Calculated properties

When polar o-ZrO2 with 3.12% of the cations replaced by Mg and 1.56% of the O sites left vacant as compensation ((111) film with εxx = εyy = -2% in the film plane, one quasirandom Zr31MgO63 supercell, monodomain, index 1 for the long axis, index 3 for the polarization direction relative to fluorite) is calculated with r2SCAN+rVV10 (remark: not checked against measurements), the d33,eff of a clamped film along the film normal is -3.71 pm/V.

We ran r2SCAN+rVV10 on wurtzite GaN with Zn on 16.7% of the cation sites and Ti on 16.7% of the cation sites ((0001) film at +2% biaxial strain, one quasi-random Ga32Zn8Ti8N48 cell, single domain) (remark: this method missed its lab check) and found that its d33,eff of a clamped film along the film normal is 5.08 pm/V.

We ran DFT (PBEsol) on Zn and Zr co-doped wurtzite AlN (16.7% and 16.7% of cation sites, respectively) ((0001) monodomain film, in-plane biaxial strain 0%, a single quasi-random Al32Zn8Zr8N48 configuration) (remark: the same calculation in r2SCAN+rVV10 missed its lab check) and found that its d33,eff of a clamped film along the film normal is 9.18 pm/V.

When polar o-ZrO2 with 6.25% of the cations replaced by Mg and 3.12% of the O sites left vacant as compensation ((001) film with εxx = εyy = +2% in the film plane, one quasirandom Zr30Mg2O62 supercell, monodomain, index 1 for the long axis, index 3 for the polarization direction relative to fluorite) is calculated with r2SCAN+rVV10 (remark: not checked against measurements), the d33,eff of a clamped film along the film normal is -4.68 pm/V.

We ran DFT (LDA) on polar o-Hf0.5Zr0.5O2 with 12.5% of the cations replaced by Y and 3.12% of the O sites left vacant as compensation ((001) film with εxx = εyy = +2% in the film plane, one quasirandom Hf14Zr14Y4O62 supercell, monodomain, index 1 for the long axis, index 3 for the polarization direction relative to fluorite) (remark: not checked against measurements) and found that its d33,eff of a clamped film along the film normal is -4.01 pm/V.

When polar o-Hf0.5Zr0.5O2 with 12.5% of the cations replaced by Gd and 3.12% of the O sites left vacant as compensation ((001) film with εxx = εyy = +2% in the film plane, one quasirandom Hf14Zr14Gd4O62 supercell, monodomain, index 1 for the long axis, index 3 for the polarization direction relative to fluorite) is calculated with r2SCAN+rVV10 (remark: not checked against measurements), the d33,eff of a clamped film along the film normal is -5.15 pm/V.

We ran DFT (LDA) on o-ZrO2 (Pca2₁, polar) (coherently strained (101) film, +3% biaxial, single ferroelectric domain, 1-axis long, 3-axis parallel to the fluorite-referenced polarization) (remark: not checked against measurements; functionals disagree widely) and found that its d33,eff of a clamped film along the film normal is -1.28 pm/V.

We ran DFT (PBEsol) on Hf0.5Zr0.5O2:Si (Pca2₁, Si on 6.25% of cation sites) ((111) film with εxx = εyy = 0% in the film plane, one quasirandom Hf15Zr15Si2O64 supercell, monodomain, index 1 for the long axis, index 3 for the polarization direction relative to fluorite) (remark: not checked against measurements) and found that its d33,eff of a clamped film along the film normal is -3.66 pm/V.

When Zn and Ti co-doped wurtzite AlN (8.33% and 8.33% of cation sites, respectively) ((0001) monodomain film, in-plane biaxial strain +3%, a single quasi-random Al40Zn4Ti4N48 configuration) is calculated with r2SCAN+rVV10 (remark: this method missed its lab check), the d33,eff of a clamped film along the film normal is 10.46 pm/V.

We ran DFT (LDA) on Hf0.5Zr0.5O2:Ge (Pca2₁, Ge on 6.25% of cation sites) ((111) film with εxx = εyy = +2% in the film plane, one quasirandom Hf15Zr15Ge2O64 supercell, monodomain, index 1 for the long axis, index 3 for the polarization direction relative to fluorite) (remark: not checked against measurements; functionals disagree widely) and found that its d33,eff of a clamped film along the film normal is 0.35 pm/V.

We ran DFT (PBEsol) on o-HfO2 (Pca2₁, polar) (coherently strained (001) film, -1% biaxial, single ferroelectric domain, 1-axis long, 3-axis parallel to the fluorite-referenced polarization) (remark: not checked against measurements) and found that its d33,eff of a clamped film along the film normal is -2.57 pm/V.

We ran r2SCAN+rVV10 on polar orthorhombic (Pca21) Hf0.5Zr0.5O2 with Ce on 6.25% of the cation sites ((111) film at +3% biaxial strain, one quasi-random Hf15Zr15Ce2O64 cell, single domain, axis 1 the long one and 3 along the polarization as counted from fluorite) (remark: not checked against measurements) and found that its d33,eff of a clamped film along the film normal is -0.57 pm/V.

When polar orthorhombic (Pca21) ZrO2 with Ti on 12.5% of the cation sites (stress-free, one quasi-random Zr28Ti4O64 cell, single domain, axis 1 the long one and 3 along the polarization as counted from fluorite) is calculated with DFT (PBEsol) (remark: not checked against measurements), the film piezoelectric modulus d33,f under substrate clamping, along c is -7.77 pm/V.

When polar o-ZrO2 with 3.12% of the cations replaced by Zn and 1.56% of the O sites left vacant as compensation ((111) film with εxx = εyy = 0% in the film plane, one quasirandom Zr31ZnO63 supercell, monodomain, index 1 for the long axis, index 3 for the polarization direction relative to fluorite) is calculated with r2SCAN+rVV10 (remark: not checked against measurements), the d33,eff of a clamped film along the film normal is -2.20 pm/V.

We ran DFT (LDA) on polar o-ZrO2 with 12.5% of the cations replaced by Sb and 3.12% of the O sites left vacant as compensation (at zero stress, single quasirandom Zr28Sb4O62 supercell without domain walls, tensor axes: 1 long axis, 3 along P (P = 0 in fluorite)) (remark: not checked against measurements; functionals disagree widely) and found that its film piezoelectric modulus d33,f under substrate clamping, along c is -5.27 pm/V.

When Mg and Ti co-doped wurtzite AlN (8.33% and 8.33% of cation sites, respectively) ((0001) monodomain film, in-plane biaxial strain -2%, a single quasi-random Al40Mg4Ti4N48 configuration) is calculated with r2SCAN+rVV10 (remark: this method missed its lab check), the d33,eff of a clamped film along the film normal is 3.74 pm/V.